crystal	case	functional	remark	quadrupole coupling C_Q of ¹⁷O [MHz]
InGaZnO<sub>4</sub> (amorphous, low density, 4.75 g/cm³)	O atom (bonded to 3 In and 1 Ga at 1.94 to 2.24 Å), undefected host, quenched structure no. 5	r2SCAN with semicore states	such values missed their lab check; a learned potential made the glass; the sign means little, as η is near 1	2.34